DFT results

Formula, Space group, Case, Functional, Atomic volume [Å3/atom]
NbAgCu4, No. 216, -, r2SCAN, 13.3
ordered Mo0.25W0.75S2, No. 44, -0.5% uniaxial strain along [100], r2SCAN+D3(BJ), 17.9
Hf2AlN, No. 160, -, PBEsol, 15.4
ScAgSi2, P4/nmm, -, OFR2, 16.7